Calculated properties

## AlNi$_{2}$ (I4/mmm, tetragonal), on the lattice of Pt2Al
BLYP results
theoretical band gap: 0.00 eV